First-principles data

crystal	space group	system	method	remark	result
Ni7Mn	Fm-3m, cubic	Fe_Mn center, 1 in 4	DFT-r2SCAN	-	unit cell dimension a 7.016 Å; average distance from the dopant site to its 12 nearest neighbors 2.462 Å; per-atom volume change ΔV/V_0 -0.315 %
Nb8Ir	I4/mmm	-	HSE12s	-	calculated electronic band gap 0.00 eV
CuBaO2	P3_121, trigonal	V_Ba[0] center, 36-atom cell	DFT-r2SCAN	-	largest displacement magnitude among host-lattice atoms 0.283 Å
TiV2Mn	Immm	(100) surface, 7.3 Å film	DFT-r2SCAN	doubtful	calculated electronic band gap 0.00 eV